Task: estimate the DD-r2SCAN result for gold replacing hafnium in HfO4Zr [Pc] (spin-polarized, total moment 1 μB at charge state 0 and 0 μB at charge state -1) (remark: such values missed their lab check).
Answer: vertical emission energy for radiative electron capture at charge state 0 3.30 eV and vertical excitation energy from the defect level to the CBM, initial charge state -1 5.64 eV

Task: estimate the DD-r2SCAN result for Hg on Ge's site in rutile GeO2 [P42/mnm] (net spin 1 μB at charge -1 and 0 μB at charge -2) (remark: such values missed their lab check).
Answer: vertical emission energy for radiative electron capture at charge state -1 1.04 eV, vertical excitation energy from the defect level to the CBM, initial charge state -2 3.02 eV, photon energy of vertical emission on hole capture at charge -2, if radiative 1.98 eV and vertical optical ionization energy, hole to the valence band, initial charge state -1 3.96 eV